pristine α-Al$_2$O$_3$(0001), reaction Al(HCOO)3* + 3 H* (on O) → Al vacancy holding 3 H + Al(HCOO)3(g) at a top Al atom (originally bonded to 3 O), 1.37 nm² cell by RPBE//r²SCAN+rVV10 (remark: not checked against measurements) => desorption energy of the etching product 4.10 eV
m-HfO$_2$(-111) chlorinated to 9.2 Cl per nm², reaction Hf(py)* + 4 Cl* → Hf vacancy + HfCl4(py)(g) (py = pyridine) at a top Hf atom (originally bonded to 4 O and 3 Cl), 1.31 nm² cell by ωB97M-V//r²SCAN+rVV10 (remark: not checked against measurements; includes the strain of a crowded layer; may include a rearrangement of the surface) => desorption energy of the etching product 2.33 eV
glassy ZrF$_4$, reaction Zr* + 4 F* → Zr vacancy + ZrF4(g) at a top Zr atom (originally bonded to 6 F), 1.39 nm² cell by HSE06-D3(BJ)//r²SCAN+rVV10 (remark: not checked against measurements; one site of one small amorphous model) => desorption energy of the etching product 2.73 eV
α-AlF3(01-12) at its fivefold site, reaction Al* + 3 F* → Al vacancy + AlF3(g) at a top Al atom (originally bonded to 5 F), 1.92 nm² cell by HSE06-D3(BJ)//r²SCAN+rVV10 (remark: not checked against measurements) => desorption energy of the etching product 5.23 eV
fluorinated m-ZrO$_2$(-111) with 18.0 F/nm², reaction Zr(HCOO)3* + F* → Zr vacancy + ZrF(HCOO)3(g) at a top Zr atom (originally bonded to already come out onto the surface, 6.4 Å from its site, and has 6 F), in a rebuilt form of the surface, 1.33 nm² cell by r²SCAN+rVV10 (remark: not checked against measurements; includes a rearrangement of the surface; the surface has many rebuilt forms, and lower ones may exist; the surface is metastable, as it has a lower form) => desorption energy of the etching product 3.80 eV